Calculated properties

orthorhombic La<sub>4</sub>Ir<sub>3</sub>Cu (Pmm2) was studied in r2SCAN+SOC, where its DOS within ~0.4 eV of E<sub>F</sub> equals 0.551 states/eV per atom.

Within DFT-LDA, a bismuth substitutional on antimony in orthorhombic Ag<sub>2</sub>GeSbS<sub>4</sub> (Pmn2<sub>1</sub>) (1/4 substitution) is found to have a DOS within ~0.4 eV of E<sub>F</sub> of 0.141 states/eV per atom.